Computed values

DFT-PBEsol predicts that Fe$_3$Co$_2$PdNi$_6$ in Pm has a DOS within ~0.4 eV of E$_F$ of 1.059 states/eV per atom, a spin polarization ratio near the Fermi energy of -49.40 % and a maximum local spin moment of 2.749 Bohr magnetons.